gaseous CS2, name: carbon disulfide
functional: ωB97X-D3(BJ)
harmonic wavenumber of normal mode 1 of 4 in order of increasing frequency: 420 cm⁻¹
harmonic wavenumber of normal mode 2 of 4 in order of increasing frequency: 421 cm⁻¹
harmonic wavenumber of normal mode 3 of 4 in order of increasing frequency: 703 cm⁻¹
harmonic wavenumber of normal mode 4 of 4 in order of increasing frequency: 1597 cm⁻¹

bare TiN(100), surface Ti atom (bonded to 5 N, and to C of the adsorbate; level with the adsorbate-free surface's top heavy atom) beside the adsorbed product of the step Ru(dmbd)(CO)3 → Ru(dmbd)(CO)2* + CO* (dmbd = 2,3-dimethylbutadiene), coverage 0.86 per nm²
functional: RPBE ΔSCF on r2SCAN+rVV10 geometries
remark: its lab check passed, but had no case like this; its calibration, in a metal, may not carry over; the product may have lower forms
Ti 2p3/2 core-level binding energy relative to EF (calibrated against one experimental peak): 454.72 eV

MoO2Br adsorbed on the Mo(110) surface precovered with 10.7 × 10^14 O atoms/cm², 1.12 nm² cell
functional: optB88-vdW//rev-vdW-DF2
remark: the same calculation in rev-vdW-DF2 missed its lab check on clean surfaces; the layer rearranges into a higher form than its reference, and a lower one may exist; an adsorbed state may be short-lived; the layer has a lower arrangement that the search missed
shift in adsorption energy vs. the clean surface (positive if weaker): 1.70 eV

hcp Ru(0001) / N-terminated NaCl-structure TaN(111) / hcp Ru(0001) heterostructure, the TaN being 7 atomic planes thick, listed from the bottom up, matched at 4:3:4 surface cells, strained by up to 0.3%, each crystal's close-packed rows turned from the last one's by 30° then 30°
functional: PBEsol + Landauer transport
remark: the same calculation in r2SCAN missed its lab check on sharp joins of pure metals; an idealized interface
specific resistance: 3.24 fΩ m²
electron reflection coefficient R (mean): 84.3 %
conductance per area from the Landauer formula: 0.2601 ×10¹⁵ S/m²

monoclinic YAl3N4 in No. 8, Cu incorporated on the Al sublattice, an ordered alloy, on the 2a site with 4 N neighbours at a mean 1.96 Å, with the pure elements as reservoirs
functional: rev-vdW-DF2 with HSE06 band edges
remark: not checked against measurements
defect formation enthalpy with the Fermi energy at midgap: 4.62 eV
lowest-formation-energy charge state at midgap: -1 e

Ge(OH)⁺ + O + 2e⁻ channel in electron ionization of gaseous GeO(OH)
functional: CCSD(T)//ωB97X-D3(BJ)
remark: not checked against measurements
thermodynamic threshold (T = 0 K): 10.99 eV

gaseous WO2(OEt)2, name: diethoxodioxotungsten
functional: ωB97X-D3(BJ)
Hirshfeld charge on W: 0.87 e
Hirshfeld net atomic charge of each oxygen atom bonded only to the central tungsten atom: -0.37 e
Hirshfeld charge on each ethoxo ligand: -0.07 e

amorphous SiO2 surface with an OH density of 4.1 nm⁻², reaction C2H2N3* + H* → triazole at a full inhibitor layer of 1,2,4-triazole (bound by triazole + OH* → C2H2N3* + H2O; 3.4 per nm²), 1.45 nm² cell
functional: rev-vdW-DF2//r2SCAN+rVV10
remark: r2SCAN+rVV10 missed its lab check on layers' densities and losses; one patch of a glass that a learned potential made; the slab has a lower form
energy change of reaction, with the gaseous product released from the surface: 1.86 eV

monoclinic P21/c Hf0.5Zr0.5O2 with 3.12% cation-site Sr doping and 1.56% of O sites vacant for charge compensation, clamped to the polar phase's (001) plane at -1% biaxial strain, in its own lowest orientation, one quasi-random Zr16Hf15SrO63 cell
functional: DFT-LDA
remark: not checked against measurements
mean strain-clamped static permittivity, electronic plus ionic: 18.0
out-of-plane static permittivity at fixed strain, long axis along the film normal and twofold axis in plane: 15.3
mean optical dielectric constant: 5.12
lowest principal low-frequency permittivity at constant strain, electronic plus ionic: 15.0
intermediate principal low-frequency dielectric constant at constant strain, ionic plus electronic: 19.1
maximum principal static dielectric constant, strain-clamped: 20.0

a rearranged form of amorphous Si3N4 with NH2 and NH, after adsorbing 5.2 HCl per nm², 1.16 nm² cell
functional: r2SCAN+rVV10
remark: a rebuilt layer, which a real surface needn't reach; one patch of a glass that a learned potential made
number of cleaved back bonds in the supercell: 6

SiGe (F-43m) with Al on 3.7% of the Ge sites (8.7×10²⁰ cm⁻³), ordered alloy, periodic array of neutral dopants, at the undoped r2SCAN lattice, no spin-orbit coupling
functional: LAK on r2SCAN geometries
remark: the same calculation in HSE06 missed its lab check
calculated change in Eg with doping (host-like valence edge to host-like conduction edge): -0.065 eV

Mg and Ti co-doped wurtzite AlN (12.5% and 12.5% of cation sites, respectively), stress-free, one quasi-random Al36Mg6Ti6N48 cell, lowest unconstrained path found for polarization reversal in 48 formula units
functional: HSE06 on r2SCAN+rVV10 geometries
calculated band gap (at the transition state): 2.78 eV

cubic elemental silicon (Si) in No. 227, bismuth on a silicon site at a coherent twin boundary (CTB) on (111), charge +1, relative to its site in the bulk
functional: r2SCAN (VASP)
remark: not checked against measurements
site energy at 1.2 Å from the fault center (hexagonal stacking): -0.074 eV
segregation energy in a cubic-stacked layer 2.0 Å from the fault centre: -0.001 eV
segregation energy in a cubic-stacked layer 4.3 Å from the fault centre: 0.007 eV
segregation energy in a cubic-stacked layer 5.1 Å from the fault centre: -0.002 eV
segregation energy in a cubic-stacked layer 7.5 Å from the fault centre: 0.000 eV

adsorbate-free Ta(110), S atom (in C2H5S; bonded to C, and to 4 Ta of the surface) of reacted EtSH (split into C2H5S (on Ta) and H (on Ta)), coverage 0.81 per nm²
functional: r2SCAN ΔSCF on r2SCAN+rVV10 geometries
remark: its lab check passed, but had no case like this; other products may be lower
S 2p3/2 core-level binding energy relative to EF (calibrated against one experimental peak): 163.04 eV

gas-phase ligand exchange Si(CH3)3(N(CH3)2) + SiH3N(CH3)2 → Si(CH3)2(N(CH3)2)2 + SiH3CH3
functional: PBE0-D3(BJ)//ωB97X-D3(BJ)
remark: not checked against measurements
enthalpy barrier at 298 K with respect to the free reactants on the singlet potential energy surface: 200.7 kJ/mol

Σ41 (910)[001] symmetric tilt grain boundary in fcc Cu
functional: LAK + Landauer transport
remark: the same calculation in r2SCAN missed its lab check
specific resistance: 0.0744 fΩ m²
electron reflection coefficient R (mean): 7.66 %
conductance per area from the Landauer formula: 1.029 ×10¹⁵ S/m²

cubic LiPdGa2 in No. 225, r2SCAN structure
functional: GGA-PBEsol
⟨vF⟩: 11.4 ×10⁵ m/s

amorphous phase of In-Ga-Zn-O with 1:3:2 cation stoichiometry, O atom (neighbours Ga at 1.84 Å (which has 4 O), Ga at 1.85 Å (4 O), Zn at 1.97 Å (4 O)), defect-free, quenched sample 2
functional: r²SCAN
remark: not checked against measurements; a learned potential made the glass
O 1s XPS binding energy shift (initial-state approximation) referenced to the mean of all O sites in the defect-free film: 0.41 eV

amorphous phase of In-Ga-Zn-O with 1:3:6 cation stoichiometry, Zn atom (bonded to 4 O; 3.36 Å from the defect) at an O vacancy (charge +2; the missing O was bonded to 1 Ga and 3 Zn; nearest metals Zn at 2.2 Å, Ga at 2.5 Å, Zn at 2.6 Å, Zn at 2.7 Å and Zn at 3.4 Å)
functional: HSE06 on r2SCAN geometries
remark: such values missed their lab check; a learned potential made the glass
QCC C_Q for Zn-67: 38.1 MHz

amorphous HfO2 between Ti3AlC(001) electrodes, O atom (bonded to 1 Al at 1.82 Å, 2 Ti at 1.99 to 2.23 Å and 1 Hf at 2.08 Å; 1.0 Å outside the electrode's outer plane) in a stack
functional: r²SCAN
remark: one small model of the interface; the stack's own moments are left out
ground-state atoms-in-molecules (AIM) charge on O: -1.50 e

monoclinic aluminum trichloride (AlCl3) in No. 12
functional: RPBE//rev-vdW-DF2
remark: not checked against measurements
enthalpy of formation at 298 K from solid Al and Cl2 gas at 1 bar (harmonic approximation): -1.409 eV/atom

amorphous In-Zn oxide (In:Zn = 5:1), O atom (bonded to 4 In; 3.35 Å from the defect) at an O vacancy holding two H (charge 0; as two H on metals; the missing O was bonded to 3 In; nearest metals In at 2.0 Å, In at 2.1 Å, In at 2.3 Å, In at 2.8 Å and In at 3.3 Å)
functional: HSE06 on r2SCAN geometries
remark: such values missed their lab check; a learned potential made the glass; the sign means little, as η is near 1
¹⁷O quadrupole coupling constant (C_Q): 3.11 MHz

amorphous SiO2 (OH/Si = 1/6, modeled as Si36O75H6), reaction Si-O + NH3 → Si-NH2 + H-O of one molecule with one Si-O bond, at one 1.61 Å bond picked as typical, with the attacked Si bonded to 4 O, and the leaving O to 2 Si at an angle of 134° to the bond
functional: r2SCAN+rVV10
remark: this method missed its lab check on reaction energies; the glass is a bond-switching model
energy change on reaction, starting from the free gas and the gas-free glass (negative when favoured): 1.03 eV

wurtzite ZnO with Ca on 25% of the cation sites, (0001) film at -3% biaxial strain, one quasi-random Zn36Ca12O48 cell, single domain
functional: r2SCAN+rVV10
remark: not checked against measurements
piezoelectric coefficient e33: 1.26 C/m2
piezoelectric coefficient e31: -0.72 C/m2
piezoelectric coefficient e15: -0.66 C/m2
thin-film piezoelectric stress constant e31,f (clamped): -1.44 C/m2

AlN in non-crystalline form, one Ar atom, at one cell's bottleneck, centred 1.41 Å from the nearest atom of the undisturbed glass, closest contact Ar to Al 2.11 Å, at the transition state
functional: r2SCAN+rVV10
remark: a learned potential made the glass; bonds of the glass change; one of the path's saddles is unconfirmed, so the barrier may be too low; a lower path may be missing
harmonic wavenumber ν̃ of the highest-frequency guest mode in a rigid glass matrix: 380 cm⁻¹
harmonic wavenumber ν̃ of the 2nd highest guest mode in a rigid glass matrix: 250 cm⁻¹

adlayer of chd on Ru(10-11), 1.59 nm² cell, chd: 1,3-cyclohexadiene
functional: optB88-vdW//rev-vdW-DF2
remark: not checked against measurements; at best metastable in rev-vdW-DF2
ΔE_ads per adsorbate (mean, 0.6 nm^-2, negative = exothermic): -2.54 eV
ΔE_ads per adsorbate (mean, 2.5 nm^-2, negative = exothermic): -2.55 eV

the gas-phase reaction Al(C2H5)2(dmap) → Al(CH3NCH2CH(CH3)O)(C2H5)2 + CH3, dmap: 1-dimethylamino-2-propoxide
functional: rev-vdW-DF2//PBE0-D3(BJ)
remark: not checked against measurements
ΔH_rxn at 298 K: 294.1 kJ/mol

transformation of HOCl plus SiH(SiH3)3 into HCl plus SiH(SiH3)2(OSiH3) under aqueous conditions, undissociated molecules at 1 mol/L in pure water, no explicit solvent
functional: ωB97M-V/C-PCM//B3LYP-D4
remark: checked against only a few measurements
Gibbs free energy of reaction at 25 °C: -398.0 kJ/mol

amorphous gallium-zinc oxide (1:1 Ga:Zn), Zn atom (bonded to 4 O at 1.94 to 2.03 Å), defect-free, quenched sample 1
functional: LAK on r2SCAN geometries
remark: such values missed their lab check; a learned potential made the glass; the sign means little, as η is near 1
QCC C_Q for Zn-67: -17.5 MHz

the second transition state in the aqueous cleavage of the Sn-O bond of Sn(OH)3-OSn(OH)3 (a cluster model of SnO2) by F⁻, no further explicit waters, etchant at 1 mol/L, a path on which the metal first binds the new group; at this point: Sn-O breaks
functional: ωB97M-V/SMD//B3LYP-D4
Sn-O WBO (bond to leaving group): 0.06
IAO partial charge of the central Sn: 2.03 e
IAO partial charge of the leaving oxygen atom: -1.10 e

amorphous In-Ga oxide (In:Ga = 1:1), In atom (neighbours O at 2.11, 2.12, 2.14, 2.15 and 2.28 Å; nearest metal Ga at 3.15 Å; 4.41 Å from the defect) at an O vacancy (charge +1; the missing O was bonded to 1 In and 2 Ga; nearest metals Ga at 1.9 Å, Ga at 2.0 Å, In at 2.5 Å, In at 2.9 Å and Ga at 3.2 Å)
functional: r²SCAN
remark: not checked against measurements; a learned potential made the glass; it may ionize in a larger cell; this method's Ga and In couplings were 30 to 70% too small in two measured radicals; the isotropic part lacks core polarization; this form is never the stable one in HSE06
isotropic hyperfine parameter a for In-115: 149 MHz
¹¹⁵In HFCC (smallest-magnitude principal component): 145 MHz
¹¹⁵In hyperfine coupling tensor principal component (intermediate in magnitude): 146 MHz
strongest principal hyperfine coupling to the indium-115 nucleus: 154 MHz

CHCHCH* → CHCHC* + H* on the Si-terminated tetragonal WSi2(112) surface
functional: harmonic transition-state theory on RPBE//rev-vdW-DF2
log10 k_fwd (s⁻¹) at 200 °C: 5.0
log10 k_fwd (s⁻¹) at 300 °C: 6.5
log10 k_fwd (s⁻¹) at 400 °C: 7.5
log10 of the backward rate constant in site⁻¹ s⁻¹ at 300 °C and unit coverages: 1.3